r2SCAN meta-GGA predicts that Cu$_2$MoCl$_6$ in R3 has a density of states N(E) averaged over approximately E$_F$ ± 0.2 eV of 0.540 states/eV per atom, a spin polarisation near the Fermi level of 99.99 % and a largest atomic spin magnetic moment of 1.797 μ_B.

HSEsol gives RhPd7 in Fm-3m a density of states N(E) averaged over approximately E$_F$ ± 0.4 eV of 1.163 states/eV per atom.

r2SCAN meta-GGA predicts that Pb substituting for Ag (PbAg) in Ti$_2$Ag in I4/mmm (substitution level 1/9) has a lattice constant a of 2.921 Å, a lattice parameter c of 12.20 Å, an average of the 12 shortest interatomic distances from the doping site of 2.971 Å and a ΔV/V (per-atom volumes) of 1.620 %.

r2SCAN meta-GGA predicts that N substituting for O (NO) (site 5 of 5) in MgZrTiO$_5$ in Cmc2$_1$ (5% N doping) has a total spin moment m$_s$ of the cell of 1 μ_B and a largest atomic spin magnetic moment of 0.664 μ_B.

DFT (PBEsol) gives a neutral Ni-on-Y antisite (NiY) in C15b MgYNi$_4$ (24-atom supercell, referenced to the pure elements) a formation enthalpy of 2.62 eV.

DFT (PBEsol) gives InGa$_2$P$_3$ (100) in C2 (film thickness 17.7 Å) an E$_{surf}$ of 0.79 J/m2.

SOGGA predicts that Fe substituting for Ni (site 2 of 7) in PdNi7Ge4 in Pm (1 in 14) has a ΔE$_{sub}$ of 0.46 eV.

r2SCAN meta-GGA gives a neutral missing Mo atom (VMo) (next to 6 Mo and 2 Ti) in TiMo$_8$ in I4/mmm (27-atom host supercell) a density of states N(E) averaged over approximately E$_F$ ± 0.4 eV of 0.677 states/eV per atom.